Computed values

1. bare Ru(0001) surface, inhibitor layer of iodoethane (bound by EtI → C2H4* + I* + ½ H2), 0.6 molecules per nm² in a 1.57 nm² surface cell: r2SCAN+rVV10 (remark: the first product reacted further) E_vac − E_F 4.60 eV
2. BH* on Ir(111), 1.03 nm² surface supercell: rev-vdW-DF2 work function for an areal density of 9.7 adsorbates per nm² 5.77 eV, mean Bader charge per adsorbate at 9.7 per nm² 0.35 e, work function for an areal density of 11.6 adsorbates per nm² 5.71 eV, mean Bader charge per adsorbate at 11.6 per nm² 0.36 e, work function for an areal density of 13.6 adsorbates per nm² 5.69 eV, mean Bader charge per adsorbate at 13.6 per nm² 0.36 e
3. NbAs (space group #109), self-supporting film (orientation (001), thickness 1.77 nm), asymmetric slab of 12 atomic layers, ordered N adlayer (8.3 atoms/nm²) on the Nb-terminated top surface: RPBE on rescaled r2SCAN geometries (remark: this method missed its lab check on elements' work functions) average work function of the top and bottom surfaces 5.68 eV
4. layer of N adatoms on the (110) surface of NiAl with mixed Al-Ni termination, 0.94 nm² surface supercell: rev-vdW-DF2 (remark: the surface itself rearranges; at best metastable in rev-vdW-DF2; may be far too high, as forms that rebuild the surface were set aside) work function for an areal density of 14.9 adsorbates per nm² 4.82 eV, mean Bader charge per adsorbate at 14.9 per nm² -1.80 e
5. adlayer of C6H6 on the Si-terminated (111) surface of C54 TiSi2, 1.36 nm² surface supercell: rev-vdW-DF2 work function for an areal density of 2.9 adsorbates per nm² 4.37 eV, mean Bader charge per adsorbate at 2.9 per nm² -0.03 e
6. one W atom on free-standing pristine graphene, at 2% biaxial tension, adatom binding site, substrate supercell of 72 atoms: r2SCAN+rVV10 work function on the side with the atom 4.24 eV
7. RuAl (space group #221), self-supporting film (orientation (110), thickness 0.63 nm), thickness: 3 atomic layers, adsorbate: O (ordered, top side only), coverage: 7.9 atoms/nm²: RPBE on rescaled r2SCAN geometries (remark: this method missed its lab check on elements' work functions) average work function of the top and bottom surfaces 5.15 eV
8. bare TiN(100) slab, full inhibitor layer of (dimethylamino)trimethylsilane (bound by SiMe3(NMe2) → SiC5H14N* + ½ H2), 2.2 molecules per nm² in a 1.78 nm² surface cell: r2SCAN+rVV10 (remark: its electronic state is in doubt; this layer may not form) E_vac − E_F 2.71 eV
9. coherently strained Nb on Au(110), 3 ML thick: r2SCAN+rVV10 work function (WF) 3.62 eV, shortest adlayer–Au(substrate) interatomic distance, first adlayer 2.85 Å, Bader charge per atom in the first layer 0.77 e, abs(m_s) per atom in the topmost layer, Hirshfeld partitioning 0.36 μB, surface d-band center vs. E_F, top layer 0.72 eV
10. free-standing pristine graphene: r2SCAN+rVV10 work function 4.26 eV
11. initially bare Mo(110), after adsorbing 14.3 Cl per nm², 0.84 nm² cell: RPBE//r2SCAN+rVV10 (remark: a rebuilt layer, which a real surface needn't reach; r2SCAN+rVV10 missed its lab check on level shifts) φ 5.59 eV, shift in work function (ΔΦ) caused by the surface modification 1.21 eV
12. an adlayer of NO on Si-terminated hexagonal MoSi2(10-11), 1.07 nm² cell: rev-vdW-DF2 (remark: the surface itself rearranges; at best metastable in rev-vdW-DF2) work function for an areal density of 4.7 adsorbates per nm² 5.62 eV, mean Bader charge per adsorbate at 4.7 per nm² -2.16 e, work function for an areal density of 6.6 adsorbates per nm² 6.15 eV, mean Bader charge per adsorbate at 6.6 per nm² -2.06 e, work function for an areal density of 7.5 adsorbates per nm² 6.42 eV, mean Bader charge per adsorbate at 7.5 per nm² -1.95 e
13. pseudomorphic Zr on V(100), 3 monolayers: r2SCAN+rVV10 (remark: the slab's magnetism may be an artefact) work function (WF) 4.06 eV, minimum interatomic distance between the first monolayer and substrate V 2.88 Å, abs(m_s) per atom in the topmost layer, Hirshfeld partitioning 0.42 μB, surface d-band center vs. E_F, top layer 1.60 eV
14. Rh (space group #225), self-supporting film (orientation (110), thickness 0.27 nm), 2 monolayers: RPBE on rescaled r2SCAN geometries (remark: this method missed its lab check on elements' work functions) WF 4.95 eV
15. cyclopentadienyl adlayer on Si-terminated NbSi2(10-12), 2.05 nm² surface supercell: rev-vdW-DF2 work function for an areal density of 2.0 adsorbates per nm² 4.17 eV, mean Bader charge per adsorbate at 2.0 per nm² -0.64 e, work function for an areal density of 2.4 adsorbates per nm² 4.12 eV, mean Bader charge per adsorbate at 2.4 per nm² -0.64 e, work function for an areal density of 3.4 adsorbates per nm² 4.00 eV, mean Bader charge per adsorbate at 3.4 per nm² -0.64 e
16. Si adatom layer on Si-terminated Mo3Si(110), 1.35 nm² surface supercell: rev-vdW-DF2 work function for an areal density of 17.7 adsorbates per nm² 4.65 eV, mean Bader charge per adsorbate at 17.7 per nm² -0.03 e
17. Si-terminated (210) surface of HfSi (indexed with b < c < a) with a layer of adsorbed H atoms, 1.07 nm² surface supercell: rev-vdW-DF2 (remark: lies above a mixture of thinner and denser layers in rev-vdW-DF2) work function for an areal density of 9.4 adsorbates per nm² 4.46 eV, mean Bader charge per adsorbate at 9.4 per nm² -0.54 e
18. Os (space group #194), self-supporting film (orientation (11-20), thickness 0.69 nm), 5 monolayers: PBEsol on rescaled r2SCAN geometries (remark: this method missed its lab check on elements' work functions) WF 4.90 eV
19. RuSi (space group #221), freestanding NW (wire axis ∥ [110], D = 0.55 nm), modeled as a periodic Ru4Si4 cell of 8 atoms: r2SCAN meta-GGA (remark: this method missed its lab check on elements' work functions; magnetic here, unlike the bulk, perhaps spuriously) WF 4.42 eV
20. initially bare Cu(100), after adsorbing 7.9 N per nm², 1.01 nm² cell: RPBE//r2SCAN+rVV10 (remark: r2SCAN+rVV10 missed its lab check on level shifts) φ 4.43 eV, shift in work function (ΔΦ) caused by the surface modification 0.09 eV
21. CN* on Co(0001), 0.85 nm² surface supercell: rev-vdW-DF2 (remark: the surface itself rearranges) work function for an areal density of 5.9 adsorbates per nm² 6.06 eV, mean Bader charge per adsorbate at 5.9 per nm² -0.79 e, work function for an areal density of 7.1 adsorbates per nm² 6.47 eV, mean Bader charge per adsorbate at 7.1 per nm² -0.73 e
22. PF3-covered Ni/Si-terminated NiSi(111), 1.16 nm² surface supercell: rev-vdW-DF2 (remark: the surface itself rearranges; at best metastable in rev-vdW-DF2; a forced packing, past saturation) work function for an areal density of 6.0 adsorbates per nm² 5.48 eV, mean Bader charge per adsorbate at 6.0 per nm² -0.17 e
23. coherently strained Pt on Mg(0001), 2 ML thick: r2SCAN+rVV10 work function (WF) 5.71 eV, shortest adlayer–Mg(substrate) interatomic distance, first adlayer 2.64 Å, abs(m_s) per atom in the topmost layer, Hirshfeld partitioning 0.38 μB, surface d-band center vs. E_F, top layer -1.78 eV
24. bare W(110), inhibitor layer of hexanethiol (bound by HexSH → C6H13S* + ½ H2), 1.48 nm² cell, 0.7 molecules per nm²: r2SCAN+rVV10 E_vac − E_F 4.08 eV
25. single Zr atom on suspended graphene with a one-ring pore (six C atoms removed) and N substituted at its 6 rim sites, adatom binding site, substrate supercell of 66 atoms: r2SCAN+rVV10 work function on the side with the atom 4.14 eV
26. Mo2N (space group I41/amd), free-standing 0.46 nm diameter [100] nanowire, 6 atoms per repeat, as Mo4N2: r2SCAN meta-GGA (remark: this method missed its lab check on elements' work functions; magnetic here, unlike the bulk, perhaps spuriously) WF 3.44 eV
27. CO-covered Hf/N-terminated HfN(100), 1.03 nm² surface supercell: rev-vdW-DF2 work function for an areal density of 1.0 adsorbates per nm² 3.28 eV, mean Bader charge per adsorbate at 1.0 per nm² -0.82 e, work function for an areal density of 3.9 adsorbates per nm² 4.06 eV, mean Bader charge per adsorbate at 3.9 per nm² -0.35 e, work function for an areal density of 5.8 adsorbates per nm² 4.42 eV, mean Bader charge per adsorbate at 5.8 per nm² -0.33 e
28. AlF on γ-phase TiAl(110) with Al termination, 1.37 nm² surface supercell: rev-vdW-DF2 (remark: lies above a mixture of thinner and denser layers in rev-vdW-DF2) work function for an areal density of 6.6 adsorbates per nm² 4.96 eV, mean Bader charge per adsorbate at 6.6 per nm² -0.19 e
29. Au (space group #225), self-supporting film (orientation (111), thickness 1.43 nm), 6 monolayers: RPBE on rescaled r2SCAN geometries (remark: this method missed its lab check on elements' work functions) WF 5.00 eV
30. an adlayer of NO on Si-terminated CoSi2(111), 1.12 nm² cell: rev-vdW-DF2 (remark: the surface itself rearranges) work function for an areal density of 9.9 adsorbates per nm² 6.01 eV, mean Bader charge per adsorbate at 9.9 per nm² -1.75 e, work function for an areal density of 10.8 adsorbates per nm² 6.06 eV, mean Bader charge per adsorbate at 10.8 per nm² -1.93 e, work function for an areal density of 11.7 adsorbates per nm² 6.17 eV, mean Bader charge per adsorbate at 11.7 per nm² -1.51 e
31. Au adatom on a free-standing 1H-TaS2 monolayer with a V_S2 column vacancy (top and bottom S of the same column missing), adatom binding site, substrate supercell of 46 atoms: rev-vdW-DF2 work function on the side with the atom 5.80 eV
32. pseudomorphic Ni on Ag(100), 3 monolayers: r2SCAN+rVV10 work function (WF) 4.04 eV, shortest adlayer–Ag(substrate) interatomic distance, first adlayer 2.66 Å, Bader charge per atom in the first layer 0.03 e, abs(m_s) per atom in the topmost layer, Hirshfeld partitioning 0.94 μB, surface d-band center vs. E_F, top layer -1.69 eV